Calculated properties

With HSE06, we obtain for orthorhombic CsZnGaTe3 (C2221) a calculated least direct gap of 2.20 eV.
Calculations on orthorhombic KCuSc2S4 (Cmcm) with HSEsol yield a calculated least direct gap of 1.86 eV, a density of 3.39 g/cm³ and an energy above competing phases of 14 meV/atom.